First-principles data

r2SCAN predicts that ThRuAsN in P4/nmm has a formation energy per atom of -1.3 eV/atom.